First-principles data

We ran rev-vdW-DF2//r2SCAN+rVV10 on the reaction 1/2 H2(g) → H(surface) on surface formed by adsorbing H atoms on bare amorphous InGaZnO<sub>4</sub> at an areal density of 15.5 nm⁻² (1.16 nm^2 surface supercell) (remark: not checked against measurements; a rebuilt layer, which a real surface needn't reach; electrons probably enter the slab's conduction band, so it's sensitive to the cell and method; one patch of a glass that a learned potential made) and found that its average ΔE of reaction over the coverage range from zero to the present coverage is -0.30 eV and its coverage-averaged reaction energy, 12.0 nm⁻² → this coverage is -0.05 eV.
We ran r2SCAN on r2SCAN+rVV10 geometries on a surface Rh atom (bonded to 9 Rh, and to Ru of the adsorbate; level with the adsorbate-free surface's top heavy atom) beside the adsorbed product of the step Ru(dmbd)(CO)3 → Ru(dmbd)(CO)2* + CO* (dmbd = 2,3-dimethylbutadiene) on clean Rh(111) surface (1.01 nm⁻² coverage) (remark: the product may have lower forms) and found that its ground-state Bader charge of Rh is -0.12 e and its final-state Bader charge of Rh, including the core-hole charge is -0.22 e.
We ran r2SCAN+rVV10 on the reaction AlCH3(g) + H* → AlH(CH3)* (insertion in a surface bond) at a surface Si atom at a step's edge on stepped H-terminated 4H-SiC(000-1) surface with bilayer-high steps (periodic surface cell, 2.62 nm²) and found that its d(Al-Si) of the new bond, product is 2.51 angstrom and its d(Al-H) of the new bond, product is 1.60 angstrom.
We ran r²SCAN on interstitial H (H<sub>i</sub>) in corundum (Al<sub>2</sub>O<sub>3</sub>) (charge -1, S6 symmetry, local vibrational mode: the highest of 2, an asymmetric Al-H-Al stretch) (remark: rough, as the stretch pulls hard on its neighbours) and found that its H→D isotope shift of the defect's harmonic vibrational frequency is -626.4 1/cm and its harmonic H/D frequency ratio with the defect's H replaced by D is 1.399.
We ran HSE06-D3(BJ)//r2SCAN+rVV10 on the etch step (*O)3SiF + CF4(g) → (*O)2SiF2 + *OCF3 (CF4 breaking the Si-O back bond) on α-cristobalite SiO2(101) with 4.9 single silanols per nm² (1.63 nm² cell) (remark: r2SCAN+rVV10 missed its lab check on barriers) and found that its activation barrier relative to the adsorbed reactants is 3.71 eV, its ΔE‡ measured from the separated reactants is 3.56 eV, its activation energy of the reverse reaction is 3.03 eV and its overall E<sub>a</sub> (max. rise from any state to a later state) is 3.71 eV.
We ran r2SCAN+rVV10//rev-vdW-DF2 on COOH* → CO<sub>2</sub>* + H* on Ru(10-15) (remark: not checked against measurements) and found that its reaction energy at infinite separation of the adsorbed species is -0.78 eV.
When the reaction Ge2H6 → Ge2H5* + H* (with the H going to the surface's N, opening one of the surface's Si-N bonds) on amorphous Si<sub>3</sub>N<sub>4</sub> with 4.3×10¹⁴ cm⁻² NH<sub>2</sub> and 4.3×10¹⁴ cm⁻² NH (surface cell area 1.16 nm², p = 10 Pa) is calculated with transition-state theory on r2SCAN+rVV10 (remark: this method missed its lab check on sticking probabilities; its edge-sharing tetrahedra may be unusually reactive; one patch of a glass that a learned potential made; the product can fall back, so it assumes a further step that takes 1 s; the slab has a lower form; with estimated vibrations), the log10 of net reaction events per site per second at 150 °C, disregarding competing reactions is -11.9, the log10 of net reaction events per site per second at 250 °C, disregarding competing reactions is -12.0, the log10 of net reaction events per site per second at 350 °C, disregarding competing reactions is -12.1 and the log10 of net reaction events per site per second at 450 °C, disregarding competing reactions is -12.1.
We ran r2SCAN + Boltzmann transport with a constant mean free path on Li2Sb [P-62c] (r2SCAN structure) (remark: this method missed its lab check; may not be converged; so anisotropic that a polycrystal's value can lie far from the mean) and found that its apparent carrier concentration from the magnitude of the mean Hall coefficient at 295 K is 0.833 ×10²² cm⁻³ and its μ<sub>H</sub>(295 K) per nm of mean free path is 1.32 cm²/Vs.
We ran ωB97M-V//ωB97X-D3(BJ) on the gas-phase dissociative electron attachment e⁻ + SnMe3(OSiMe3) → SnMe2(OSiMe3) + CH3⁻ (remark: not checked against measurements) and found that its E<sub>th</sub> (thermochemical, 0 K) is 2.92 eV.
We ran optB88-vdW//rev-vdW-DF2 on the elementary step *Al(CH<sub>3</sub>CH(CH<sub>2</sub>)CH<sub>3</sub>)(Me-amd) → *Al(Me-amd) + *CH<sub>3</sub>CH(CH<sub>2</sub>)CH<sub>3</sub> over Al/Ni-terminated NiAl(110) (Me-amd: N,N'-dimethylacetamidinate) (remark: the same calculation in rev-vdW-DF2 missed its lab check) and found that its E<sub>TS</sub> − E<sub>IS</sub>, with the adsorbed reactant as initial state is 0.92 eV.
When the reaction [C5HF6O2]* + MoCl5 → Cl* + [C5HF6O2]MoCl4* at a full inhibitor layer of hexafluoroacetylacetone (enol) (bound by Hhfac → C5HO2F6* + ½ H2; 2.8 per nm²) on bare (100) face of TiN (surface cell area 1.78 nm², p = 10 Pa) is calculated with transition-state theory on rev-vdW-DF2//r2SCAN+rVV10 (remark: not checked against measurements; from a constrained structure, not a true saddle; the adsorbed precursor is ionized, so this holds only at about one per cell; with estimated vibrations), the base-10 logarithm of the unimolecular rate constant from the adsorbed state in s⁻¹ at 400 °C is -16.9.
When one hafnium atom on an unsupported 1H-WS<sub>2</sub> monolayer with a pair of sulfur vacancies stacked directly above one another in the two faces (at the site where it adsorbs) is calculated with r2SCAN+rVV10, the Bader charge of Hf is 1.29 e, the Hirshfeld magnetic moment of Hf is 0.00 μB, the total spin moment of the cell is 0 μB and the nearest-neighbour Hf–W distance is 2.66 angstrom.
We ran r2SCAN+rVV10 on the reaction Sc (adatom) + In (top layer) → Sc (top layer) + In (adatom) (an adatom's exchange into the top layer) on clean InN (11-20) (periodic surface cell, 1.40 nm²) and found that its zero-point correction to the activation barrier (from an intermediate) is -0.01 eV and its zero-point vibrational energy (ZPVE) correction to the reaction energy is 0.01 eV.
We ran HSE on interstitial Cu (Cu<sub>i</sub>) in alpha-BeO (remark: a lower state may be missing; the carriers may be the host's own; a further charge may be stable; this method missed its lab check) and found that its lowest stable charge state is -1 e.
We ran PBE0-D3(BJ) on the gas-phase reaction InH2(tBu) → InH3 + Me2C=CH2 (remark: not checked against measurements) and found that its H<sub>TS</sub> − H<sub>reactants</sub> at 298 K, single step is 143.1 kJ mol⁻¹ and its ΔS‡ (298 K, 1 bar), one step is -18 J/(mol K).
We ran B2GP-PLYP-D3(BJ)//ωB97X-D3(BJ) on the gas-phase ion-pair formation e⁻ + SiH3(NMe2) → SiH2(NMe2)⁺ + H⁻ + e⁻ (remark: not checked against measurements) and found that its E<sub>th</sub> (thermochemical, 0 K) is 9.36 eV.